Simulation summary

Crystal; Space group; Method; Remark; Hole mass (harmonic mean over directions) [m_e]
trigonal Rb₂PdC₂; P3̄m1, trigonal; PBEsol+SOC; doubtful; 0.632